Calculated properties

We ran PBEsol on CrMoSb4 (space group Cm, monoclinic) and found that its magnetic moment is 0.00 μB/atom.